Calculated properties

1. kesterite ZnCu$_{2}$GeS$_{4}$ [I$\bar{4}$], W$_\text{Zn}$, 1 in 4: DFT-r2SCAN computed max. energy gap near E$_F$ 0.301 eV, computed energy gap between occupied and unoccupied states 0.000 eV; vs measured: undoped ZnCu2GeS4 (kesterite, I-4): optical gap 1.85 eV (powder, 298 K, direct-transition Tauc plot, synthesized with 5% sulfur excess, diffuse reflectance)
2. H$_2$Cu$_3$O$_2$F$_4$ [P2$_1$/c, no. 14], Va$_{O}$[0], 44-atom cell: r2SCAN+D3(BJ) (remark: not the ground state) computed max. energy gap near E$_F$ 0.372 eV, computed energy gap between occupied and unoccupied states 0.042 eV
3. pyrochlore La$_2$Zr$_2$O$_7$, Eu$_{La}$, 1 in 8: DFT-HSE06 (remark: doubtful) computed max. energy gap near E$_F$ 3.160 eV
4. Ba$_4$Ta$_2$O$_9$ [P6$_3$/m, no. 176], Mn$_{Ta}$, 1 in 4: BEEF-vdW computed max. energy gap near E$_F$ 0.991 eV, computed energy gap between occupied and unoccupied states 0.186 eV
5. ScBi$_3$Sb$_2$Te$_9$ [P3m1, no. 156], Sn$_{Bi}$ (site 3 of 3), 1 in 9: r2SCAN+rVV10 computed max. energy gap near E$_F$ 0.418 eV, computed energy gap between occupied and unoccupied states 0.000 eV
6. wurtzite ZnO [P6$_3$mc, no. 186], Te$_{O}$, 1 in 24: DFT-HSE06 computed max. energy gap near E$_F$ 1.813 eV, computed energy gap between occupied and unoccupied states 1.813 eV; vs measured: undoped ZnO (adamantine, P63mc): band gap 3.3 eV (300 K)
7. Sc$_{12}$Al$_4$PO$_{23}$ [P1, no. 1]: DFT-HSE06 computed max. energy gap near E$_F$ 2.223 eV, computed energy gap between occupied and unoccupied states 1.626 eV, largest local magnetic moment (spin contribution) 0.458 Bohr magnetons
8. rutile GeO$_2$, Ru$_{Ge}$, 1 in 16: DFT-HSE06 computed max. energy gap near E$_F$ 2.769 eV, computed energy gap between occupied and unoccupied states 2.769 eV, net spin magnetization integrated over the cell 2 Bohr magnetons, largest local magnetic moment (spin contribution) 1.301 Bohr magnetons; vs measured: undoped GeO2 (rutile, P42/mnm): band gap 4.68 eV